Q: What does r2SCAN+rVV10 give for the reaction N-H* + HfCl4 → N-HfCl3* + HCl on α-cristobalite SiO2(101) with a surface NH2 density of 4.9 nm⁻² (1.63 nm² periodic slab model) (remark: this method missed its lab check on barriers; the slab has a lower form; the surface is metastable, as it has a lower form)?
A: The activation energy from the adsorbed state is 1.18 eV and the TS energy relative to separated reactants is -0.54 eV.

Q: What does HSE06-D3(BJ)//r2SCAN+rVV10 with a CCSD(T) cluster correction give for the etch step (*Si)SiF3 + HF(g) → *SiH + SiF4(g) (HF breaking the last Si-Si back bond; once the site has reacted with 2 F2) on Si(110), with one F on each top Si atom (1.25 nm² cell) (remark: r2SCAN+rVV10 missed its lab check on barriers; a higher saddle may lie on the way; a lower path may exist)?
A: The activation barrier relative to the adsorbed reactants is 2.07 eV, the barrier height relative to the separated reactants is 1.89 eV and the effective activation energy E_a,eff (largest rise from any state to any subsequent state, desorption included) is 2.07 eV.